When Li5InO4 (P2/m) is calculated with r2SCAN+rVV10, the atomic volume is 9 Å³/atom.
We ran optB86b-vdW on RhO2H (Pmn2_1, orthorhombic) and found that its mass per unit volume is 6.83 g/cm^3 and its E_hull (compound itself excluded from the hull) is -36 meV per atom.
When In3Si2H2S3 (P2_1/m, monoclinic) is calculated with r2SCAN+rVV10, the magnetic moment per atom is 0.0 μB per atom.
When NbTaO4Cl2 (P2_1/m, monoclinic) is calculated with r2SCAN+rVV10, the conduction-band effective mass is 0.54 m_e.
We ran r2SCAN+rVV10 on CuTe2I (P2_1/c, monoclinic) and found that its conduction-band effective mass is 1.16 m_e.
We ran PBE on Al10W3Si2 (Cm, monoclinic) and found that its mass per unit volume is 6.19 g/cm^3, its E_hull (compound itself excluded from the hull) is 91 meV per atom, its cohesive energy is 4.68 eV per atom and its electronic density of states at the Fermi level N(EF) is 0.28 per eV per atom.
We ran phonons alone in PBEsol, with the spins held in order, at 300 K on Co2MnV (Fm-3m, cubic) and found that its ρph(300 K) is 17.91 uOhm cm and its phonon-limited electron MFP at 300 K is 13.4 nm.
When CaGa7 (Fm-3m) is calculated with PBEsol, the mass per unit volume is 5.88 g/cm^3 and the electronic density of states at the Fermi level N(EF) is 0.40 per eV per atom.